When SiH<sub>2</sub>Cl<sub>2</sub>(ads) → SiHCl<sub>2</sub>(ads) + H(ads) on Si-terminated CoSi<sub>2</sub>(111), iPr-amd-precovered at 1.3 nm⁻² (1.49 nm² cell, iPr-amd: N,N'-diisopropylacetamidinate) is calculated with RPBE//rev-vdW-DF2 (remark: not checked against measurements), the reaction energy (each species adsorbed separately) is -0.11 eV. We ran DFT (r2SCAN) on a Ga atom (bonded to 5 O; 3.39 Å from the defect) at an O vacancy holding two H (charge 0; as two H on metals; the missing O was bonded to 2 Ga and 1 Zn; nearest metals Zn at 1.7 Å, Ga at 2.3 Å, Ga at 2.3 Å, Zn at 3.4 Å and Ga at 3.4 Å) in amorphous Ga-Zn oxide (Ga:Zn = 1:2) (remark: such values missed their lab check; a learned potential made the glass) and found that its quadrupole coupling C_Q of ⁷¹Ga is -16.9 MHz and its field-gradient asymmetry η is 0.38. When Ga_i in amorphous Ti<sub>38</sub>B<sub>25</sub>N<sub>37</sub> (seeded in the largest open-volume sites and relaxed, site-averaged) is calculated with DFT (r2SCAN) (remark: a learned potential made the glass), the Bader charge of Ga (at the easiest hop's saddle) is 0.24 e, the Bader volume of Ga (at the easiest hop's saddle) is 16.0 Å³, the magnetic moment of Ga (at the easiest hop's saddle) is 0 μB and the distance from Ga to its nearest atom (at the easiest hop's saddle) is 2.03 Å. We ran hybrid DFT (HSE06) on F added to a regular Si-Si bond near the interface of SiO<sub>2</sub> on Si-strained Si<sub>0.75</sub>Ge<sub>0.25</sub>(001) (at a depth of 1.6 Å in the Si<sub>0.75</sub>Ge<sub>0.25</sub> from interface 1) (remark: one site in one model; not checked against measurements) and found that its passivation reaction energy (negative if exothermic) exchanging atoms with F2 molecules (Fermi level at mid-gap of Si0.75Ge0.25) is -2.95 eV and its passivation reaction energy (negative if exothermic) from HF, releasing 1/2 H2 (Fermi level at mid-gap of Si0.75Ge0.25) is -0.04 eV. We ran PBEsol on HSE06 geometries on a Hf-on-Al substitution paired with a Hf-on-Al substitution in wurtzite aluminium nitride (P6<sub>3</sub>mc) (charge -1, spin 1/2, about Cs symmetry, nucleus: Al with 4 N at 1.85 to 1.91 Å, 3.34 Å from the atom with the most spin, mean of 2 alike) (remark: the sign means little, as η is near 1) and found that its quadrupole coupling eQVzz/h of ²⁷Al is -2.98 MHz. We ran DFT (PBEsol) on a supported Mg_4 cluster on the θ-TaN(0001) surface with a complete NH layer in the next N positions (remark: an idealized termination; the same calculation in r2SCAN+rVV10 missed its lab check; reactions weren't searched for, so a lower one may exist) and found that its energy of a form that breaks surface bonds, relative to the lowest intact form is -1.48 eV. When the aqueous conversion of [Hf(C6H5O3)(OH)3(H2O)2] (pentagonal bipyramidal, singlet, ligand bound by 1 carbonyl O and 1 phenolic O) to [Hf(C6H5O3)(OH)3(H2O)] (octahedral, singlet, ligand bound by 1 carbonyl O and 1 phenolic O) (balanced by liquid water; ligand, in any protonation state: maltolate) is calculated with ωB97M-V/SMD//B3LYP-D4 with 12 explicit outer waters and a learned potential's vibrations (remark: not checked against measurements; unsure by about 10 kJ/mol), the standard Gibbs energy change at 25 °C is 12.0 kJ/mol. When a random distribution of Ge on the Cu sublattice of Cu (copper) (Fm-3m) (5.8 defects per 100 lattice sites) is calculated with DFT (PBEsol), the root-mean-square displacement of the atoms from their lattice sites is 0.04 Å and the largest principal strain against the perfect crystal at equal volume (in any cell, uncertain by up to 2 points) is 0.4 %. When bulk CdTe (F-43m) in which 6.25% of the tellurium sites are occupied by phosphorus (impurity density 9.0×10²⁰ cm⁻³) (periodically arranged neutral impurities, cell dimensions from r2SCAN+rVV10 for the undoped crystal, no spin-orbit interaction) is calculated with HSE06 on r²SCAN geometries (remark: this method missed its lab check), the calculated change in the band gap (undoped host with as many holes in jellium) is 0.003 eV, the rise of the absorption edge (undoped host with as many holes in jellium) is 0.398 eV, the optical effective mass (undoped host with as many holes in jellium) is 0.616 m_e and the unscreened plasma energy (undoped host with as many holes in jellium) is 1.42 eV. When the gas-phase ligand exchange MoO2(acac)2 + SiH2Cl2 → MoO2(acac)Cl + SiH2ClOC(CH3)(CHC(CH3)(O)) (acac: acetylacetonate) is calculated with transition-state theory with Eckart tunneling on PBE0-D3(BJ)//ωB97X-D3(BJ) (remark: not checked against measurements; part of the path wasn't followed, so the barrier may be higher), the log10 of the rate constant in cm³ molecule⁻¹ s⁻¹ (100 °C, high-pressure limit) is -27.6, the log10 of the rate constant in cm³ molecule⁻¹ s⁻¹ (200 °C, high-pressure limit) is -25.2, the log10 of the rate constant in cm³ molecule⁻¹ s⁻¹ (300 °C, high-pressure limit) is -23.5 and the log10 of the rate constant in cm³ molecule⁻¹ s⁻¹ (400 °C, high-pressure limit) is -22.4. When MoCl<sub>5</sub> on clean β-Si<sub>3</sub>N<sub>4</sub>(0001) (molecular adsorption, coverage 0.67 nm⁻²) is calculated with HSE06-D3//r²SCAN+rVV10 (remark: not checked against measurements; partly dissociated, with a bond stretched by over 18%; the gap nearly closes, so it's sensitive to the cell and method; the surface is metastable, as it has a lower form; at best metastable, as a reacted form is lower in r2SCAN+rVV10), the adsorption energy (negative if bound) is -3.94 eV. We ran rev-vdW-DF2//r²SCAN+rVV10 on the ligand transfer F* + SiCl(CH3)3 → Cl* + SiF(CH3)3, which hands Cl to a top Zr atom (originally bonded to 6 F) on β-ZrF<sub>4</sub> (100) surface (A = 1.54 nm² per surface cell) (remark: not checked against measurements) and found that its energy of the most strongly bound state found (relative to the separated reactants) is -1.06 eV and its reaction energy (from the most strongly bound state found to the separated products) is 0.98 eV. We ran rev-vdW-DF2 on the band of the O-H stretch of weakly hydrogen-bonded OH bonded to two La (mixed with the O-H stretch of OH bonded to three La; one mode per cell) on hydroxylated hexagonal La<sub>2</sub>O<sub>3</sub>(0001) surface with 10.0 OH/nm² (A<sub>cell</sub> = 1.2 nm²) (remark: such values missed their lab check in r2SCAN+rVV10; one of several forms of this termination) and found that its harmonic wavenumber is 3673 cm-1. We ran hybrid DFT (HSE06) on C on Si's site next to C on Si's site in 4H-SiC (P63mc) (in its lowest form at each charge) (remark: the pair may not be bound; not checked against measurements) and found that its transition level above the valence band top at a hydrostatic volume change of +1.5% (+1/0) is 0.315 eV, its transition level above the valence band top at +2% biaxial strain in the (001) plane (+1/0) is 0.496 eV, its transition level above the valence band top at -1% strain under uniaxial stress along [100] in the most favourable orientation (+1/0) is 0.154 eV and its transition level above the valence band top at +1% strain under uniaxial stress along [100] in the most favourable orientation (+1/0) is 0.321 eV. We ran HISS + one-dimensional multiphonon theory with HSE06 coupling on a Li-on-Zn substitution paired with a N-on-O substitution in InGaZnO<sub>4</sub> (indium gallium zinc oxide) (P2/m) (ordered cation arrangement, at the O site with 2 Ga and 2 Zn nearest neighbours, mean distance 2.03 Å, net magnetization 2 μB in charge state +2 and 1 μB in charge state +1, metastable structure in charge state +1) (remark: one charge is never the lowest (negative U); one vibration describes it poorly; other routes probably dominate; such values missed their lab check badly, and real capture can be far faster) and found that its direct multiphonon capture cross-section at 300 K (hole capture at charge +1) is 5.5e-19 cm². When zincblende GaN with 4.17% of the anion sites occupied by As (no applied stress or strain, modeled with a Ga<sub>48</sub>N<sub>46</sub>As<sub>2</sub> cell) is calculated with r²SCAN+rVV10, the effective coordination number of Ga is 3.9, the mean bond length of Ga is 1.958 Å, the effective coordination number of N is 4.0, the mean bond length of N is 1.953 Å, the effective coordination number of As is 4.0 and the mean bond length of As is 2.263 Å. We ran rev-vdW-DF2 on an ordered monolayer of the aminosilane C14H16F17NSi (O-H* + R-SiMe2(NMe2) → O-SiMe2R* + HNMe2, R = 1H,1H,2H,2H-perfluorodecyl) on hydroxylated monoclinic HfO<sub>2</sub>(-111) with terminal and bridging OH densities of 2.3 and 2.3 nm⁻² respectively (grafting density 2.29 molecules/nm², 1 per simulation cell) (remark: this kind of calculation missed its lab check; such tilts were far too large) and found that its tilt of the tails from the surface normal is 52 degrees. We ran r²SCAN + one-dimensional multiphonon theory with HSE06 coupling on the Ta interstitial in α-gallium mononitride (spin state with total moment 1 μB for defect charge +4 and 0 μB for defect charge +3, metastable form of the defect at charge +4) (remark: the same atoms are lower as another defect; an unsure charge correction; other routes probably dominate; the repulsion is overstated; such values missed their lab check badly, and real capture can be far faster) and found that its direct multiphonon capture cross-section at 300 K (hole capture at charge +3) is 2.1e-24 cm². When an Y-on-Hf substitution in HfZrO<sub>4</sub> (hafnium zirconate) (Pc) (ferroelectric orthorhombic phase with alternating (001) planes of Hf and Zr, q = 0, S = 1/2, near-C1 symmetry) is calculated with DD-PBE0 on HSE06 geometries (remark: a lower, rearranged state exists; the defect's images may have set the spin's place), the net spin on all the Hf atoms is -0.03 electrons, the net spin on all the O atoms is 1.04 electrons, the net spin on all the Y atoms is 0.00 electrons and the net spin on all the Zr atoms is -0.01 electrons. When gaseous BH(OH)2 (name: dihydroxyborane) is calculated with G0W0@ωB97X-D3(BJ)//ωB97X-D3(BJ), the binding energy of occupied level 7 (counted from the highest, with levels of like energy grouped) is 19.7 eV. We ran rev-vdW-DF2 on solid Mg(C2H12B2N)2(dme) (C2H12B2N has SMILES [BH3-][N+]([BH3-])(C)C) (molecular crystal, space group C2/c, 4 formula units per primitive cell) and found that its mean Mg-O bond length is 2.118 Å, its mean Mg-B bond length is 2.557 Å, its shortest intermolecular H-H contact is 1.98 Å, its shortest intermolecular B-H contact is 2.92 Å and its shortest intermolecular O-H contact is 2.60 Å. When the reaction CO* → C* + O* on Si-terminated tetragonal WSi2(112) precovered with 9.6 CO per nm² (lateral cell area: 1.24 nm²) is calculated with harmonic transition-state theory on r²SCAN+rVV10//rev-vdW-DF2 (remark: the same calculation in rev-vdW-DF2 missed its lab check on clean surfaces' barriers; the surface itself rearranges; an adsorbed state may be short-lived; the layer has a lower arrangement that the search missed; the search may have missed a lower arrangement of the layer; may include a further rebuilding of the surface; the layer is metastable), the log10 of the forward rate constant in s⁻¹ (200 °C) is 2.7, the log10 of the forward rate constant in s⁻¹ (300 °C) is 4.3 and the log10 of the forward rate constant in s⁻¹ (400 °C) is 5.5. When KTaO<sub>3</sub> perovskite (stress-free, space group Pm-3m, pseudocubic axes a ≤ b ≤ c, single domain at 0 K and fixed strain) is calculated with DFT (PBEsol) (remark: the same calculation in r2SCAN+rVV10 missed its lab check; the soft mode is very sensitive to the pseudopotentials), the permittivity between fields of ±1 MV/cm (along b) is 152, the polarization induced by 1 MV/cm (along b) is 13.36 μC/cm² and the energy density stored at 1 MV/cm (along b) is 4.97 J/cm³. When a threefold-coordinated Ga with a dangling bond, bonded to two Sb and one O, near the interface of Al<sub>2</sub>O<sub>3</sub> on the Ga-terminated GaSb(001) surface (0.2 Å into the GaSb from interface 1, the upper cation-terminated (001) face of GaSb against Al2O3, total charge 0, reaction: Ga• + HF → Ga-F + H) is calculated with LC-ωPBE (remark: one path at one site in one model; the released atom ends up bonded, not free; an end point may not be fully relaxed; the path dips below its start; the reactants have a lower arrangement; not checked against measurements), the energy of the initial state relative to the neutral dangling bond alone and HF in the gas is 0.01 eV. When the etch step (*CH2)Si(CH3)3 + HF(g) + H2O(g) → *CH3 + H2O(g) + SiF(CH3)3(g) (HF breaking the last Si-C back bond, with H2O as the proton's relay) on (101)-oriented α-cristobalite SiO<sub>2</sub> with 4.9 single surface silanol groups per square nanometer (1.63 nm² slab model) is calculated with r²SCAN+rVV10 (remark: this method missed its lab check on barriers), the activation barrier (from the adsorbed state) is 1.49 eV, the transition-state energy (relative to the separated reactants) is 0.03 eV, the reverse barrier (from the adsorbed products) is 2.23 eV and the overall barrier (largest rise from any state to a later one, desorption included) is 1.49 eV. When CdSe (cadmium(II) selenide) (F-43m) (under uniaxial tension along [100], all other stress components relaxed) is calculated with DFT (PBEsol) (remark: not checked against measurements; in r2SCAN an instability sets in before the peak), the engineering tensile strain at the peak stress is 42.5 %. When a Zn-on-Y substitution in cubic yttrium sesquioxide (charge -2, spin 1/2, on the Y site with 6 O at a mean 2.28 Å, about C1 symmetry, nucleus: O with 1 Zn at 2.07 Å and 3 Y at 2.23 to 2.30 Å, 2.07 Å from the atom with the most spin) is calculated with PBEsol on HSE06 geometries (remark: this charge is never the stable one), the isotropic ¹⁷O hyperfine coupling a is -64.0 MHz, the axial ¹⁷O hyperfine coupling b (A∥ = a + 2b) is -10.6 MHz, the quadrupole coupling eQVzz/h of ¹⁷O is -3.14 MHz and the net spin on the atom (in its Voronoi cell) is 0.083 electrons. We ran ωB97M-V with measured sublimation enthalpies and rev-vdW-DF2's formation energy of the solid on the reaction Ru(EtCp)2(g) + AlH3(N(CH3)3)(g) → RuAl(s) + 23/18 EtCpH(g) + 1/18 N(CH3)3(g) + 17/18 CH3NCH2(g) + 3 C2H4(g) (EtCpH: 1-ethylcyclopentadiene) (remark: this method missed its lab check) and found that its reaction enthalpy at 298 K is 1.28 eV. We ran harmonic transition-state theory on rev-vdW-DF2 on the reaction Mo(N(CH3)2)4* + H* → Mo(N(CH3)2)3* + HN(CH3)2* on Si-terminated Mo5Si3(110) (remark: this method missed its lab check on barriers; a lower path, on which other bonds change too, may exist; a much lower path may exist) and found that its log10 of the forward rate constant in s⁻¹ (200 °C, per site at unit coverages) is -10.0, its log10 of the forward rate constant in s⁻¹ (300 °C, per site at unit coverages) is -6.4, its log10 of the forward rate constant in s⁻¹ (400 °C, per site at unit coverages) is -3.9 and its log10 of the backward rate constant in s⁻¹ (300 °C, per site at unit coverages) is -12.9. We ran DFT (r2SCAN) on Sb diffusion along the Rh(111)/Al-terminated α-Al<sub>2</sub>O<sub>3</sub>(0001) coincidence interface (lattices matched 3:1 by surface cells, in-plane rotation 30°, Al<sub>2</sub>O<sub>3</sub> lattice strained to fit by -2.2% and -2.2%) (remark: this method missed its lab check; an idealized interface; the cell's two interfaces act on each other across the thin layer) and found that its activation energy including any defect formation (along [-101]) is 2.44 eV, its activation energy including any defect formation (along [1-21]) is 2.44 eV, its activation energy in the easiest direction minus the bulk's is -0.92 eV and its activation energy in the easiest direction minus the bulk's, plus the segregation energy is -1.85 eV. When a Bi-on-Ta substitution in LiNbO3-type lithium metatantalate (atoms exchanged with reservoirs of the pure elements) is calculated with hybrid DFT (HSE06) (remark: a hybrid suits this metal reservoir poorly; not checked against measurements), the formation energy with Fermi level in mid gap is 8.44 eV, the most stable charge with Fermi level in mid gap is 0.00 e, the formation energy with Fermi level at valence band top (charge 0) is 8.44 eV and the formation energy with Fermi level at valence band top (charge -2) is 14.49 eV. When HCOOH* dissociation into HCO* and OH* on F-precovered Ru(0001) (11.8 F/nm²) (lateral cell area: 1.02 nm²) is calculated with r²SCAN+rVV10//rev-vdW-DF2 (remark: the same calculation in rev-vdW-DF2 missed its lab check on clean surfaces' barriers; the barrier may be too high, as the path starts above the reactants' lowest state), the activation barrier from the adsorbed reactant is 2.00 eV, the reverse activation barrier from the separately adsorbed products is 0.72 eV, the energy of the transition state relative to the gas-phase reactant is 0.52 eV and the energy of the transition state less that on the clean surface, both relative to the gas is 1.31 eV.